First-principles data

tetragonal Sc2Mn5AlB2 in No. 127; r²SCAN; states at the Fermi level per eV per atom of its element (Sc 3d): 0.49; states at the Fermi level per eV per atom of its element (Mn 3d): 0.69; states at the Fermi level per eV per atom of its element (Al 3p): 0.16; states at the Fermi level per eV per atom of its element (B 2p): 0.11
Sr2Mg2Zn15 in R-3m; r²SCAN; states at the Fermi level per eV per atom of its element (Sr 4d): 0.90; states at the Fermi level per eV per atom of its element (Zn 3d): 0.008
La2NiIrB2N2 in P-4m2; r²SCAN; states at the Fermi level per eV per atom of its element (La 5d): 0.38; states at the Fermi level per eV per atom of its element (La 4f): 0.071; states at the Fermi level per eV per atom of its element (Ni 3d): 0.22; states at the Fermi level per eV per atom of its element (Ir 5d): 0.28; states at the Fermi level per eV per atom of its element (B 2p): 0.11; states at the Fermi level per eV per atom of its element (N 2p): 0.080
orthorhombic Ag3Au2Ga3 in No. 63; r²SCAN; states at the Fermi level per eV per atom of its element (Ag 4d): 0.050; states at the Fermi level per eV per atom of its element (Au 5d): 0.076; states at the Fermi level per eV per atom of its element (Ga 4s): 0.093; states at the Fermi level per eV per atom of its element (Ga 4p): 0.34
trigonal BiCoRuO6 in No. 149; r2SCAN+U; states at the Fermi level per eV per atom of its element (Bi 6s): 0.058; states at the Fermi level per eV per atom of its element (Bi 6p): 0.030; states at the Fermi level per eV per atom of its element (Co 3d): 0.15; states at the Fermi level per eV per atom of its element (Ru 4d): 0.58; states at the Fermi level per eV per atom of its element (O 2p): 0.19
rhombohedral Zr2(PO4)3 in No. 167; r²SCAN; states at the Fermi level per eV per atom of its element (Zr 4d): 0.021; states at the Fermi level per eV per atom of its element (P 3p): 0.004; states at the Fermi level per eV per atom of its element (O 2p): 0.68
monoclinic RbCuPuTe2Se in No. 11; r2SCAN+rVV10; states at the Fermi level per eV per atom of its element (Cu 3d): 0.21; states at the Fermi level per eV per atom of its element (Pu 6d): 0.072; states at the Fermi level per eV per atom of its element (Pu 5f): 1.50; states at the Fermi level per eV per atom of its element (Te 5s): 0.004; states at the Fermi level per eV per atom of its element (Te 5p): 0.26; states at the Fermi level per eV per atom of its element (Se 4p): 0.053
Ca3La3Pt4 in Amm2; r²SCAN; states at the Fermi level per eV per atom of its element (Ca 3d): 0.49; states at the Fermi level per eV per atom of its element (La 5d): 0.99; states at the Fermi level per eV per atom of its element (La 4f): 0.11; states at the Fermi level per eV per atom of its element (Pt 5d): 0.13
orthorhombic LaY2Fe in No. 62; r²SCAN; states at the Fermi level per eV per atom of its element (La 5d): 0.76; states at the Fermi level per eV per atom of its element (La 4f): 0.079; states at the Fermi level per eV per atom of its element (Y 4d): 0.82; states at the Fermi level per eV per atom of its element (Fe 3d): 0.84
monoclinic Mg4In3Ga2 in No. 12; r²SCAN; states at the Fermi level per eV per atom of its element (In 5s): 0.092; states at the Fermi level per eV per atom of its element (In 5p): 0.36; states at the Fermi level per eV per atom of its element (Ga 4s): 0.080; states at the Fermi level per eV per atom of its element (Ga 4p): 0.33
tetragonal YPtAg2 in No. 139; r²SCAN; states at the Fermi level per eV per atom of its element (Y 4d): 0.38; states at the Fermi level per eV per atom of its element (Pt 5d): 0.10; states at the Fermi level per eV per atom of its element (Ag 4d): 0.042
hexagonal NdZnSn in No. 194; r²SCAN; states at the Fermi level per eV per atom of its element (Nd 5d): 0.36; states at the Fermi level per eV per atom of its element (Zn 3d): 0.005; states at the Fermi level per eV per atom of its element (Sn 5s): 0.006; states at the Fermi level per eV per atom of its element (Sn 5p): 0.10